Simulation summary

- MoB₃ (molybdenum triboride) (R3̄m), +1.6% (0001) biaxial strain: DFT-r2SCAN min. optical phonon freq. at Γ (imag. as negative) 244.8 cm-1
- KVTe₃ (C222₁): DFT-r2SCAN min. optical phonon freq. at Γ (imag. as negative) 18.52 cm-1
- Cu₂CdGeSeTe₃ (Cm), -1.5% (001) biaxial strain: MACE-MPA-0 (machine-learned potential) min. optical phonon freq. at Γ (imag. as negative) 44.98 cm-1
- Ba₅In (P4/mmm), biaxially strained by +2.4% in the (100) plane, cell otherwise fixed: DFT-HSE06 min. optical phonon freq. at Γ (imag. as negative) 19.81 cm-1
- V₂AgPd₅ (I4/mmm): DFT-PBEsol (remark: not the ground state) min. optical phonon freq. at Γ (imag. as negative) 60.38 cm-1
- MgHfPd2 (Fm-3m), +3% biaxial strain in the (111) plane: DFT-PBEsol min. optical phonon freq. at Γ (imag. as negative) 80.28 cm-1
- WOCl₄ (tungsten(VI) oxytetrachloride) (I4): vdW-DF2 min. optical phonon freq. at Γ (imag. as negative) 73.15 cm-1
- NbSe₂Br₂ (C2/m), lattice fixed to that of NbSe₂I₂: rVV10 min. optical phonon freq. at Γ (imag. as negative) 38.37 cm-1
- B4PAsSb2 (R3m), -1% uniaxial strain along [11-20]: DFT-PBEsol min. optical phonon freq. at Γ (imag. as negative) 78.50 cm-1
- CaIn₂O₄ (calcium indate) (Cmcm), +1% (100) biaxial strain: DFT-r2SCAN min. optical phonon freq. at Γ (imag. as negative) 53.84 cm-1
- NbMo₄Pt₂Ru (P4̄m2): DFT-PBEsol min. optical phonon freq. at Γ (imag. as negative) 52.18 cm-1
- Sr2SiF8 (C2/m): DFT-PBEsol min. optical phonon freq. at Γ (imag. as negative) 78.79 cm-1, one-third of the trace of the high-frequency dielectric tensor 2.137, long-wavelength refractive index n∞ averaged over polarisation directions 1.462
- B8 magnesium telluride, -3% (112̄0) biaxial strain: DFT-PBEsol min. optical phonon freq. at Γ (imag. as negative) 100.6 cm-1, one-third of the trace of the high-frequency dielectric tensor 9.105, long-wavelength refractive index n∞ averaged over polarisation directions 3.018
- CuHg₂BS₄ (I4̄), uniaxially strained by +0.75% along [100]: DFT-PBEsol min. optical phonon freq. at Γ (imag. as negative) 34.50 cm-1
- YAuGe (P6₃mc): DFT-HSE06 min. optical phonon freq. at Γ (imag. as negative) 70.31 cm-1
- MgO (magnesia) (R3̄m): DFT-r2SCAN min. optical phonon freq. at Γ (imag. as negative) 58.75 cm-1, mean κ_lat (T = 300 K) 20.49 W/mK, phonon thermal conductivity perpendicular to the c-axis at 300 K 23.09 W/mK, κL along the c axis at 300 K 15.28 W/mK, average lattice thermal conductivity of the isotopically pure crystal at 300 K 22.35 W/mK; vs measured: MgO (Fm-3m): thermal conductivity 40 W/(m K) (298 K), thermal conductivity 36 W/(m K) (approximate value); MgO (cubic, Fm-3m): thermal conductivity 36 W/(m K)